DFT results

| Formula | Symmetry | Case | Functional | Remark | Density of states within about 0.4 eV of the Fermi level [states/eV per atom] |
|---|---|---|---|---|---|
| Li3TlTe3 | Pm-3m | Hg substituting for Tl, 1 in 4 | PBEsol | doubtful: the average over energy may be far from the value at the Fermi level itself, and can even change the other way | 0.372 |